Calculated properties

Calculations on SrCa5Se6 in C2/m with HSE yield a formation energy per atom of -2.21 eV atom⁻¹.
Calculations on Co6BSiGe in P-6 with r²SCAN (remark: doubtful) yield a formation energy per atom of -0.14 eV atom⁻¹.
With r²SCAN, we obtain for Zn₃Fe₃Sc₆B₂C in C2/m, #12 a formation energy per atom of -0.27 eV atom⁻¹.
With WC, we obtain for In₆YLa₅ in Immm, #71 (remark: doubtful: it includes the strain energy of another functional's geometry) a formation energy per atom of -0.52 eV atom⁻¹.
Calculations on Ga₂Zn₄Ba₃ in C2/m, #12 with r2SCAN+D3(BJ)+SOC yield a formation energy per atom of -0.29 eV atom⁻¹.
Calculations on Al₂GaAs₃ in Pmn2₁, #31 with MS2 (remark: doubtful: it includes the strain energy of another functional's geometry) yield a formation energy per atom of -0.52 eV atom⁻¹.
With r²SCAN, we obtain for PbAgSeF in P4/nmm, #129 a formation energy per atom of -1.18 eV atom⁻¹.
Calculations on GaAlTe3 in Cc with r²SCAN yield a formation energy per atom of -0.47 eV atom⁻¹.
Calculations on Co₇Ru₅ in P6̄m2, #187 with PET-OMat-S (machine-learned potential) yield a formation energy per atom of 0.12 eV atom⁻¹.
Calculations on Ni₄TiMg₃ in P4/mmm, #123 with BEEF-vdW (remark: doubtful: it includes the strain energy of another functional's geometry) yield a formation energy per atom of -0.25 eV atom⁻¹.
With vdW-DF-C09, we obtain for TiNi₆Ge₄ in P6̄m2, #187 (remark: doubtful: it includes the strain energy of another functional's geometry) a formation energy per atom of -0.33 eV atom⁻¹.
With LDA, we obtain for Ni₂PdCo₂ in R3̄m, #166 (remark: doubtful: it includes the strain energy of another functional's geometry) a formation energy per atom of 0.10 eV atom⁻¹.
With PET-OMAD-S (machine-learned potential), we obtain for ordered NbMoS₃.₅Se₀.₅ in Cm, #8 (remark: doubtful: it includes the strain energy of another functional's geometry) a formation energy per atom of -1.03 eV atom⁻¹.
Calculations on HgCd₂SnS₄ in I4̄, #82 with r²SCAN yield a formation energy per atom of -0.45 eV atom⁻¹.
Calculations on TlFrCl₃ in Fm3̄m, #225 with r²SCAN yield a formation energy per atom of -1.55 eV atom⁻¹.
With SCAN+rVV10, we obtain for AlZn₂NaSeS₃ in Cm, #8 a formation energy per atom of -1.11 eV atom⁻¹.
Calculations on Rh₃CoAs₄P₄ in P1, #1 with GGA-PBEsol yield a formation energy per atom of -0.61 eV atom⁻¹.
Calculations on Ag₃NiCo₄ in Cmmm, #65 with HSE (remark: doubtful: it includes the strain energy of another functional's geometry) yield a formation energy per atom of 0.20 eV atom⁻¹.
Calculations on AgLiSc₂Se₄ in Ima2, #46 with HSE yield a formation energy per atom of -1.51 eV atom⁻¹.
Calculations on In₃Rh₂La₃ in C2/m, #12 with PET-OMAD-S (machine-learned potential) yield a formation energy per atom of -0.72 eV atom⁻¹.
With r²SCAN, we obtain for a two-dimensional crystal of MoTaS₂Se₂ in P2/m, #10 (thickness 1 layer) (remark: doubtful: it includes the strain energy of another functional's geometry) a formation energy per atom of -0.93 eV atom⁻¹.
With MACE-MPA-0 (machine-learned potential), we obtain for Co₈Cr in I4/mmm, #139 a formation energy per atom of 0.05 eV atom⁻¹.
With r²SCAN, we obtain for Tl2Cu2HfS4 in C2/m a formation energy per atom of -0.91 eV atom⁻¹.
Calculations on ordered In₀.₅Al₀.₅As₀.₂₅Sb₀.₇₅ in P3m1, #156 with r²SCAN yield a formation energy per atom of -0.28 eV atom⁻¹.